First-principles data

| Compound | Method | Remark | Result |
|---|---|---|---|
| Ibam SiS2(010) on Fm-3m CsF(100) | r²SCAN+rVV10 | - | work of separation 0.141 J/m²; shortest distance across 3.52 Å; interface dipole 0.0442 eV |
| R-3m LiRhO2(0001) on R-3c Al2O3(01-12) | r²SCAN+rVV10 | - | work of separation 1.10 J/m²; shortest distance across 1.81 Å; interface dipole -2.48 eV |
| film of Nb(110) [Im-3m] on TaB2(10-11) [P6/mmm] | r²SCAN+rVV10 | - | work of separation 4.12 J/m²; shortest distance across 2.22 Å; contact potential 0.206 eV |
| film of SrGa4(112) [I4/mmm] on CaCN2(01-12) [R-3m] | r²SCAN+rVV10 | this method failed a lab check: work of separation | work of separation 0.533 J/m² |
| P-6m2 MoP(10-11) on Fm-3m Li2O(111), fit 2 | r²SCAN+rVV10 | this method failed a lab check: work of separation | work of separation 0.805 J/m² |
| film of Cs2S(100) [Pnma] on GaP(100) [F-43m] | r²SCAN+rVV10 | - | work of separation 0.705 J/m²; shortest distance across 2.27 Å; interface dipole -2.85 eV |
| film of TlSe(211) [I4/mcm] on RbAu(110) [Pm-3m] | r²SCAN+rVV10 | - | work of separation 0.760 J/m²; shortest distance across 2.44 Å; interface dipole 2.01 eV |
| Fm-3m PaAs(100) on Fm-3m ThP(100) | r²SCAN+rVV10 | - | work of separation 2.53 J/m²; shortest distance across 2.83 Å; contact potential 0.368 eV |
| film of Cs2S3(110) [Cmc21] on GaAs(111)B [F-43m], lattice match 2 | r²SCAN+rVV10 | - | work of separation 0.573 J/m²; shortest distance across 2.28 Å; interface dipole -1.89 eV |
| film of Sc3InN(110) [Pm-3m] on TaN(100) [Fm-3m], lattice match 2 | r²SCAN+rVV10 | - | work of separation 2.16 J/m²; shortest distance across 2.14 Å; contact potential -0.280 eV |
| film of TiAl(110) [P4/mmm] on Li2S(111) [Fm-3m] | r²SCAN+rVV10 | this method failed a lab check: work of separation | work of separation 0.516 J/m² |
| film of Pt2Si(101) [I4/mmm] on YIr2(111) [Fd-3m] | r²SCAN+rVV10 | - | work of separation 3.16 J/m²; shortest distance across 2.42 Å; contact potential 1.44 eV |
| film of ZrO2(111) [P21/c] on InGaAs2(100) [P-4m2] [zincblende (110)] | r²SCAN+rVV10 | - | work of separation 0.740 J/m²; shortest distance across 1.92 Å; interface dipole -0.170 eV |
| film of YF3(010) [Pnma] on BaNb2O6(010) [C2221] | r²SCAN+rVV10 | - | work of separation 0.730 J/m²; shortest distance across 2.15 Å; interface dipole -0.0579 eV |
| film of FeRh(110) [Pm-3m] on YSi(010) [Cmcm] | r²SCAN+rVV10 | - | work of separation 2.75 J/m²; shortest distance across 2.63 Å; contact potential 2.42 eV |
| I4/mmm La2O2Te(101) on C2/m CuNbO3(110) | r²SCAN+rVV10 | - | work of separation 0.956 J/m²; shortest distance across 1.83 Å; interface dipole -2.21 eV |
| Tl(0001) on Ti2N(110) (anti-rutile structure) | r²SCAN+rVV10 | - | work of separation 2.14 J/m²; work of adhesion (at most twice the metal's surface energy) 0.938 J/m²; contact angle 0 degrees; spacing 1.66 Å |
| film of ScAl3(100) [Pm-3m] on NdSb(100) [Fm-3m] | r²SCAN+rVV10 | - | work of separation 1.38 J/m²; shortest distance across 2.85 Å; contact potential 0.423 eV |
| film of Co(0001) [P63/mmc] on ZrO2(111) [Fm-3m] | r²SCAN+rVV10 | this method failed a lab check: work of separation | work of separation 1.14 J/m² |
| film of Ti5Se4(110) [I4/m] on Cu(110) [Fm-3m], lattice match 2 | r²SCAN+rVV10 | - | work of separation 1.62 J/m²; shortest distance across 2.29 Å; contact potential -0.848 eV |
| Fm-3m SnF3(100) on F-43m InAs(100) | r²SCAN+rVV10 | - | work of separation 0.406 J/m²; shortest distance across 2.36 Å; interface dipole 0.114 eV |
| film of Rh(110) [Fm-3m] on MnPt(110) [P4/mmm] | r²SCAN+rVV10 | - | work of separation 3.80 J/m²; shortest distance across 2.34 Å; contact potential 0.0382 eV |
| film of GaP(110) [F-43m] on BaF2(111) [Fm-3m] | r²SCAN+rVV10 | - | work of separation 0.599 J/m²; shortest distance across 1.92 Å; interface dipole 1.84 eV |
| P42/mnm SnO2(100) on Fd-3m Si(111), fit 3 | r²SCAN+rVV10 | - | work of separation 2.85 J/m²; shortest distance across 1.64 Å; interface dipole 1.08 eV |
| film of Sr2TiO4(001) [I4/mmm] on LaOF(001) [P4/nmm], lattice match 3 | r²SCAN+rVV10 | - | work of separation 0.772 J/m²; shortest distance across 2.37 Å; interface dipole -1.45 eV |
| film of InP(110) [F-43m] on RuAs2(010) [Pnnm] | r²SCAN+rVV10 | - | work of separation 0.922 J/m²; shortest distance across 2.33 Å; interface dipole -0.455 eV |
| film of Tl2BeF4(100) [Pnma] on GeSb2Te4(0001) [R-3m] | r²SCAN+rVV10 | - | work of separation 0.184 J/m²; shortest distance across 3.24 Å; interface dipole 0.337 eV |
| film of Ti5Si3(0001) [P63/mcm] on Sm(0001) [P63/mmc] | r²SCAN+rVV10 | - | work of separation 2.84 J/m²; shortest distance across 2.84 Å; contact potential 1.05 eV |
| film of BaH2(100) [Pnma] on NaErS2(10-14) [R-3m] | r²SCAN+rVV10 | - | work of separation 1.14 J/m²; shortest distance across 2.14 Å; interface dipole -0.209 eV |
| film of WP2(010) [Cmc21] on InSe(0001) [P63/mmc] | r²SCAN+rVV10 | this method failed a lab check: work of separation | work of separation 0.268 J/m² |
| film of BeTe(110) [F-43m] on K3P(10-10) [P63/mmc] | r²SCAN+rVV10 | - | work of separation 0.233 J/m²; shortest distance across 3.54 Å; interface dipole 1.43 eV |
| Pb(111) on top of C-terminated W2C(110) | r²SCAN+rVV10 | - | work of separation 1.48 J/m²; work of adhesion (at most twice the metal's surface energy) 0.931 J/m²; contact angle 0 degrees; spacing 2.28 Å |